First-principles data

With LAK on r2SCAN geometries, we obtain for an O atom (bonded to 2 In, 1 Ga and 1 Zn at 1.83 to 2.27 Å) in amorphous InGaZnO4 (cooled at 270 K/ps) (defect-free, quenched sample 6) (remark: such values missed their lab check; a learned potential made the glass) a NQCC C_Q for ¹⁷O of -1.50 MHz.
With r2SCAN meta-GGA, we obtain for an O atom (bonded to 1 Ga and 3 Zn; 2.99 Å from the defect) at interstitial H (charge +1; as a hydroxyl; nearest metals Ga at 2.4 Å, Ga at 2.6 Å, Zn at 2.6 Å, Zn at 2.6 Å and Zn at 2.6 Å) in amorphous gallium zinc oxide with an atomic Ga:Zn ratio of 1:1 (remark: such values missed their lab check; a learned potential made the glass; includes a lasting rearrangement of the glass) a NQCC C_Q for ¹⁷O of 3.44 MHz and an electric-field-gradient (EFG) asymmetry η of 0.48.
Calculations on an O atom (bonded to 3 In and 1 Zn at 2.01 to 2.31 Å) in amorphous In-Ga-Zn oxide (In:Ga:Zn = 3:1:2) (defect-free, quenched sample 1) with r2SCAN with semicore states (remark: such values missed their lab check; a learned potential made the glass) yield a NQCC C_Q for ¹⁷O of -2.40 MHz.
With r2SCAN meta-GGA, we obtain for an O atom (bonded to 2 In and 2 Zn; to 2 In and 1 Zn without the defect; 2.94 Å from the defect) at an O vacancy (charge 0; the missing O was bonded to 2 In and 1 Ga; nearest metals Ga at 1.6 Å, In at 1.9 Å, In at 2.6 Å, Zn at 2.7 Å and Zn at 2.9 Å) in amorphous In-Ga-Zn oxide (In:Ga:Zn = 2:1:1) (remark: such values missed their lab check; a learned potential made the glass) a NQCC C_Q for ¹⁷O of 3.01 MHz and an electric-field-gradient (EFG) asymmetry η of 0.49.